Calculated properties

We ran vdW-DF2 on Hf₂TiAlC₄ (Pmmm, no. 47) and found that its density of states within about 0.2 eV of the Fermi energy is 0.362 states/eV per atom.

When CdCuSb₂ (Amm2, no. 38) is calculated with DFT (r2SCAN), the density of states within about 0.2 eV of the Fermi energy is 0.314 states/eV per atom, the avg. Fermi velocity v_F is 10.51 10⁵ m/s, the ħω_p (directional average) is 6.516 eV and the directionally averaged resistivity–mean free path product is 13.79 10⁻¹⁶ Ω m².

When PdIn (P6₃/mmc, no. 194) is calculated with rSCAN, the density of states within about 0.2 eV of the Fermi energy is 0.355 states/eV per atom and the avg. Fermi velocity v_F is 8.941 10⁵ m/s.

We ran DFT (LDA) on Mo2O2IBr3 (P1) (remark: doubtful: this method may have relaxed the cell to another structure than the given one) and found that its density of states within about 0.2 eV of the Fermi energy is 0.356 states/eV per atom and its maximum site-projected spin moment is 0.000 μ_B.

We ran r2SCAN+rVV10 on Pd₄AgAl₅ (P4/mmm, no. 123) and found that its density of states within about 0.2 eV of the Fermi energy is 0.276 states/eV per atom.

When Y₂Rh₃Zn (R3̄m, no. 166) is calculated with MN15-L, the density of states within about 0.2 eV of the Fermi energy is 0.524 states/eV per atom.

We ran vdW-DF-cx on SrCaLa2Cu (P4/mmm) and found that its density of states within about 0.2 eV of the Fermi energy is 1.652 states/eV per atom.

We ran vdW-DF2 on ScZnAg2 (P4mm) and found that its density of states within about 0.2 eV of the Fermi energy is 0.756 states/eV per atom and its avg. Fermi velocity v_F is 3.019 10⁵ m/s.